rev-vdW-DF2 gives solid Pt(C8H8F6NO2)2 (C8H8F6NO2 has SMILES COCCN=C(C=C([O-])C(F)(F)F)C(F)(F)F) (hypothetical molecular crystal built by substitution in the Pd analogue's structure, P-1, 2 f.u. in the primitive cell, crystallographic disorder replaced by an ordered arrangement) a ⟨Pt–O⟩ of 1.997 Å, a ⟨Pt–N⟩ of 2.042 Å, a shortest intermolecular C···H distance of 2.74 Å, a shortest intermolecular F···H distance of 2.47 Å, a minimum intermolecular H–H distance of 2.23 Å and a shortest intermolecular Pt···C distance of 3.47 Å.